Computed values

Formula; Space group; measured; Method; Bulk modulus [GPa]
iron molybdenum oxide (FeMoO4); P-1; -; DFT-r2SCAN; 91
Ca-Zn-Pb compound CaZnPb; P6_3/mmc; -; DFT-r2SCAN; 41
CoGa2; P4/mmm; -; DFT-r2SCAN; 133
NaIO3; Pnma; -; DFT-r2SCAN; 34
orthorhombic DyCrO3; -; -; r2SCAN+U; 211
SrGeSe2; Cc; -; r2SCAN+rVV10; 29
scandium iridium carbide (Sc3IrC4); C2/m; -; DFT-r2SCAN; 202
antifluorite Mg2Ge; Fm-3m; bulk modulus 54.6 GPa (Voigt average from measured stiffnesses); DFT-r2SCAN; 56
K3PO4; Pnma; -; DFT-r2SCAN; 43
manganese fluoride (Mn7F16); R-3; -; r2SCAN+U; 70
nickel zirconium oxide (Ni2ZrO4); Fd-3m; -; r2SCAN+U; 180
V3Te2; I4/mmm; -; DFT-r2SCAN; 37